Computed values

[r2SCAN+rVV10] lithium nitride (10-10)/KPrO2(10-14) interface: work of separation = 1.21 J m⁻², shortest interatomic distance across the interface = 1.86 angstrom, interfacial dipole = 0.221 eV
[r2SCAN] Pa2HfSiN2 [I-4m2]: density ρ = 12.31 g/cc, decomposition energy (negative if stable) = 39 meV atom⁻¹, atomization energy per atom = 7.00 eV per atom, DOS at E_F = 0.48 per eV per atom
[r2SCAN with HSE06 band edges] yttrium/a-Al2O3 stack (remark: a learned potential made the glass; doubtful): Schottky barrier Φ_p = 4.89 eV
[r2SCAN+rVV10 with HSE06 band edges] indium(110)/yttrium tantalate (11-1) interface (remark: this method failed a lab check: a barrier's change between two metals on one substrate): Schottky barrier Φ_n = 1.03 eV, Schottky barrier Φ_p = 4.61 eV
[r2SCAN+rVV10 with HSE06 band edges] cobalt chromite (111) on a tungsten diselenide (0001) substrate: barrier height for holes going from CoCr2O4 to WSe2 = -1.07 eV, barrier height for electrons going from WSe2 to CoCr2O4 = 1.37 eV
[r2SCAN+rVV10] tin diselenide (0001)/magnesium bromide (0001) interface: work of separation = 0.231 J m⁻², shortest interatomic distance across the interface = 3.95 angstrom, interfacial dipole = 0.0694 eV
[r2SCAN+rVV10] sodium iodide (100)/calcium peroxide (001) interface: work of separation = 0.282 J m⁻², shortest interatomic distance across the interface = 3.42 angstrom, interfacial dipole = -0.0363 eV
[r2SCAN+rVV10] Sc5Si3(10-10)/tetragonal barium titanate (110) interface (remark: this method failed a lab check: work of separation): work of separation = 2.40 J m⁻²